formula & system & functional & remark & result \\
\hline
CH3C(N)CH2O adsorbed on Cu(111) & - & r2SCAN+rVV10//rev-vdW-DF2 & the same calculation in rev-vdW-DF2 missed its lab check & ΔEf [CH4(g)/NH3(g)/H2O(g)/H2(g) reference] 3.88 eV \\
atomic H adsorbed on Al/Ni-terminated NiAl(110) precovered with 8.5 O per nm² & 0.94 nm² cell & RPBE//rev-vdW-DF2 & the same calculation in rev-vdW-DF2 missed its lab check on clean surfaces & formation energy relative to H2(g) 0.16 eV; adsorption energy penalty vs. the clean surface (positive = weaker binding) 0.34 eV \\